{"formula": "BeOsSn", "sg": "I4mm", "xc": "GGA-PBEsol", "lowest optical-branch frequency at the BZ center (negative for an imaginary mode) [cm⁻¹]": 121.0}
{"formula": "SrCa3Cu", "sg": "Pm-3m", "xc": "GGA-PBEsol", "lowest optical-branch frequency at the BZ center (negative for an imaginary mode) [cm⁻¹]": 49.83, "electron-phonon interaction constant lambda": 0.121, "electron mean free path (EMFP) at 300 K [nm]": 17.11}
{"formula": "Ba2Ag2SeTeF2", "sg": "P4mm", "case": "+3% equibiaxial strain in (100), other strain components zero", "xc": "GGA-PBEsol", "lowest optical-branch frequency at the BZ center (negative for an imaginary mode) [cm⁻¹]": 33.14}
{"formula": "BaMnCoP2", "sg": "I-4m2", "xc": "r²SCAN", "lowest optical-branch frequency at the BZ center (negative for an imaginary mode) [cm⁻¹]": 97.82}
{"formula": "W2ZnO4", "sg": "Fd-3m", "xc": "r²SCAN", "lowest optical-branch frequency at the BZ center (negative for an imaginary mode) [cm⁻¹]": -399.1}
{"formula": "CoPtSe4", "sg": "P2/m", "case": "uniaxially strained by -1.5% along [010]", "xc": "r²SCAN+rVV10", "lowest optical-branch frequency at the BZ center (negative for an imaginary mode) [cm⁻¹]": 115.4}
{"formula": "BAl4SbAs4", "sg": "Imm2", "case": "at 6 GPa", "xc": "GGA-PBEsol", "lowest optical-branch frequency at the BZ center (negative for an imaginary mode) [cm⁻¹]": 62.04}
{"formula": "MgPb2SnS4", "sg": "P2/m", "case": "+2.4% uniaxial strain along [100]", "xc": "r²SCAN", "lowest optical-branch frequency at the BZ center (negative for an imaginary mode) [cm⁻¹]": 25.89}
{"formula": "inverse perovskite Sr3SnO", "case": "under biaxial strain of -2.4% in the (001) plane", "xc": "r²SCAN", "lowest optical-branch frequency at the BZ center (negative for an imaginary mode) [cm⁻¹]": 82.96}
{"formula": "La3CuGe3", "sg": "Imm2", "case": "under biaxial strain of -3% in the (001) plane", "xc": "r²SCAN", "lowest optical-branch frequency at the BZ center (negative for an imaginary mode) [cm⁻¹]": 57.53}
{"formula": "Ta2O5 (tantalum(V) oxide)", "sg": "Pmmn", "case": "uniaxially strained by -1.5% along [010]", "observed": "Ta2O5 (phase not stated): thermal conductivity 0.2 W/(m K) (thin film coating, photothermal displacement)", "xc": "GGA-PBEsol", "lowest optical-branch frequency at the BZ center (negative for an imaginary mode) [cm⁻¹]": 23.64, "isotropic average of the lattice thermal conductivity tensor at 300 K [W/mK]": 10.89, "average κL at 300 K (isotopically pure) [W/mK]": 10.90}
{"formula": "Y2InCu3O6", "sg": "C2/m", "xc": "GGA-PBEsol", "lowest optical-branch frequency at the BZ center (negative for an imaginary mode) [cm⁻¹]": 24.46, "average ε∞": 5.240, "directionally averaged long-wavelength refractive index": 2.289}
{"formula": "InAl2As2Sb", "sg": "Pm", "xc": "GGA-PBEsol", "lowest optical-branch frequency at the BZ center (negative for an imaginary mode) [cm⁻¹]": 26.16}
{"formula": "hcp iron", "sg": "P63/mmc", "case": "+1.5% [0001]/[1-100] shear strain", "xc": "HSE06", "lowest optical-branch frequency at the BZ center (negative for an imaginary mode) [cm⁻¹]": 253.3}
{"formula": "HfTe2 (hafnium ditelluride)", "sg": "P63mc", "case": "under biaxial strain of +1% in the (0001) plane", "xc": "rVV10", "lowest optical-branch frequency at the BZ center (negative for an imaginary mode) [cm⁻¹]": 16.50}
{"formula": "VPd3Se4", "sg": "P-43m", "xc": "HSE06", "lowest optical-branch frequency at the BZ center (negative for an imaginary mode) [cm⁻¹]": 26.99}
{"formula": "CaCu2SiAs", "sg": "I4mm", "xc": "GGA-PBEsol", "lowest optical-branch frequency at the BZ center (negative for an imaginary mode) [cm⁻¹]": 77.37, "ρab (phonon-limited, 300 K) [micro-ohm cm]": 11.57, "c-axis electron-phonon resistivity at 300 K [micro-ohm cm]": 14.17, "electron-phonon interaction constant lambda": 0.219, "electron mean free path (EMFP) at 300 K [nm]": 15.73}
{"formula": "Mg2Zn2S3Se", "sg": "Pm", "xc": "r²SCAN", "lowest optical-branch frequency at the BZ center (negative for an imaginary mode) [cm⁻¹]": 66.96, "average ε∞": 4.700, "directionally averaged long-wavelength refractive index": 2.168}
{"formula": "ZrPtGa", "sg": "P63/mmc", "xc": "LDA", "lowest optical-branch frequency at the BZ center (negative for an imaginary mode) [cm⁻¹]": 70.65}
{"formula": "YScInN3", "sg": "P3m1", "xc": "GGA-PBEsol", "lowest optical-branch frequency at the BZ center (negative for an imaginary mode) [cm⁻¹]": 104.1, "average ε∞": 9.373, "directionally averaged long-wavelength refractive index": 3.062}
{"formula": "RePd2", "sg": "Cmcm", "xc": "HSE06", "lowest optical-branch frequency at the BZ center (negative for an imaginary mode) [cm⁻¹]": 118.3}
{"formula": "MoO2 (molybdenum dioxide)", "sg": "R3m", "xc": "rVV10", "lowest optical-branch frequency at the BZ center (negative for an imaginary mode) [cm⁻¹]": 447.5}
{"formula": "Cs2K2ZnSb2", "sg": "R-3m", "xc": "SevenNet-0 (machine-learned potential)", "lowest optical-branch frequency at the BZ center (negative for an imaginary mode) [cm⁻¹]": 28.07}
{"formula": "CaAg2Ge2", "sg": "I4/mmm", "case": "+2% [110] uniaxial strain, lateral dimensions fixed", "xc": "HSE06", "lowest optical-branch frequency at the BZ center (negative for an imaginary mode) [cm⁻¹]": 58.99}